Simulation summary

## CaPdH$_2$ (Pmma)
DFT (r2SCAN) results
formation enthalpy: -0.60 eV per atom

## AuCu3-type YTl$_3$ (Pm$\bar{3}$m)
DFT (r2SCAN) results
formation enthalpy: -0.30 eV per atom

## GdHg$_2$Tl (Fm$\bar{3}$m)
DFT (r2SCAN) results
formation enthalpy: -0.32 eV per atom

## LaOs$_3$B$_2$ (P6/mmm)
DFT-PBE results
formation enthalpy: -0.24 eV per atom

## Cs2MgCdH6 (Fm-3m)
PBE0 results
formation enthalpy: -0.12 eV per atom

## WIr$_3$ (Pm$\bar{3}$m)
DFT (r2SCAN) results
formation enthalpy: -0.29 eV per atom

## Bi4AuTe5S3 (R3m)
DFT (r2SCAN) results
formation enthalpy: -0.23 eV per atom

## Li2IBr (R-3m)
DFT (r2SCAN) results
formation enthalpy: -1.53 eV per atom

## Ba$_2$Cd$_{15}$Zn$_2$ (R$\bar{3}$m)
DFT (r2SCAN) results
formation enthalpy: -0.17 eV per atom

## K$_2$CuO$_2$ (Immm)
DFT (r2SCAN) results
formation enthalpy: -1.10 eV per atom

## KAuTe (P$\bar{6}$m2)
DFT-PBE results
formation enthalpy: -0.68 eV per atom

## Li$_4$Ag$_2$F$_{11}$ (P1)
DFT (r2SCAN) results
formation enthalpy: -2.04 eV per atom

## Lu3Ni2Pb4 (P-6)
DFT (r2SCAN) results
formation enthalpy: -0.31 eV per atom

## K$_2$SrMgBi$_2$ (Pmc2$_1$)
r2SCAN+rVV10 results
formation enthalpy: -0.75 eV per atom

## K$_3$Fe$_4$(PO$_4$)$_4$ (P1)
DFT (r2SCAN) results
formation enthalpy: -2.16 eV per atom

## SnF$_4$ (Ccce)
r2SCAN+rVV10 results
formation enthalpy: -2.62 eV per atom
measured: SnF4 (I4/mmm): formation enthalpy = -1188 kJ/mol (298.15 K)